First-principles data

| Formula | Space group | Case | Method | Result |
|---|---|---|---|---|
| CaO2Zn | No. 62 | (001) slab, 16.0 Å thick film | GGA-PBEsol | surface formation energy 1.2 J/m² |
| ScZrSnC | P-6m2 | N substituting for C, 1 in 8 | GGA-PBEsol | substitution energy E_sub -2.4 eV |